Calculated properties

aqueous cleavage of the B-O bond of [B(OH)2F-OSiH3]⁻ (a cluster model of borosilicate glass) by water, 3 further explicit waters, in pure water, dissociative path; ωB97M-V/C-PCM//B3LYP-D4 (remark: this method missed its lab check); ΔG‡(25 °C, largest rise from reactants or any earlier minimum): 55.3 kJ mol⁻¹; log10 k (Eyring, per bond, k in s⁻¹, 25 °C, pure water): 3.1
hexafluoroacetylacetone (enol) adsorbed on 4H-SiC(0001), with one OH on each top Si atom, coverage 1.02 per nm², intact; r2SCAN+rVV10 (remark: an idealized termination); substrate deformation energy E_def,sub: 0.02 eV; adsorbate distortion energy: 0.03 eV; interaction energy of adsorbate and substrate frozen in their adsorbed geometries: -0.75 eV; nonlocal correlation contribution to the adsorption energy (dispersion): -0.46 eV
Cl on O's site in amorphous In-Ga-Zn oxide (In:Ga:Zn = 3:2:1), mean over sites; HSE06 (relaxed in HSE06) (remark: a learned potential made the glass; not checked against measurements); reaction energy E_r for occupying the vacant O site from ½Cl₂ (charge state going from 0 to +1, electron chemical potential at the CBM, negative if downhill): -1.81 eV; reaction energy E_r for occupying the vacant O site from ½Cl₂ (charge state going from +2 to +1, electron chemical potential at the CBM, negative if downhill): -1.75 eV
intact N₂ molecule in the interstitial space of amorphous In–Ga–Zn oxide (In/Ga/Zn = 1/4/1), void-adjacent site, q = 0 geometry: N₂ molecule, no metal bond on one N, d(N–In) = 2.48 Å for the other, E_F = E_CBM, referenced to gas-phase N₂; HISS (remark: a learned potential made the glass; not checked against measurements; without dispersion; one site in one model); defect formation energy E^f[X^q] for q = 0: 1.58 eV
interstitial H in amorphous In-Zn oxide (In:Zn = 1:5); HISS (remark: a learned potential made the glass; not checked against measurements; in r2SCAN it would probably ionise first at some sites; a larger cell would probably lower r2SCAN's barrier at some sites); σ(E_a,min) over sites for a single metal-to-metal H hop, q = -1: 0.42 eV
clean (111) surface of copper, reaction Ru(EtCp)2 → C14H17Ru* + H* (by C-H scission; Ru(EtCp)2 = bis(ethylcyclopentadienyl)ruthenium) at a full inhibitor layer of pyridine (bound by pyridine → C5H4N* + ½ H2; 4.7 per nm²), less one molecule per cell,, in-plane cell area 1.48 nm²; rev-vdW-DF2//r2SCAN+rVV10 (remark: not checked against measurements; an unconfirmed saddle); transition-state energy referenced to the reactants at infinite separation: 1.45 eV; activation barrier from the adsorbed state: 2.25 eV; inhibitor-induced shift in transition-state energy (inhibited minus uninhibited surface, each at its best site): 1.11 eV
an isolated pair of neutral P and Sn atoms, lowest electronic state found, head-on collision, by centre-of-mass energy; scalar-relativistic CCSD(T) (remark: not checked against measurements); r_min at 1000 eV: 0.561 Å; r_min at 3000 eV: 0.3793 Å
HfO₂ in the amorphous state, reaction Hf-O + HCl → Hf-Cl + H-O of one molecule with one Hf-O bond, single typical site: bond length 2.1 Å, Hf under attack with 7 O neighbors, departing O with 3 Hf neighbors and angles to the bond of 110° and 118°; r2SCAN+rVV10 (remark: a learned potential made the glass; other bonds change too; the molecule falls apart with no barrier; the attacked bond doesn't fully break); ΔE_ZPE for the reaction (starting from the free gas and the empty glass): 0.17 eV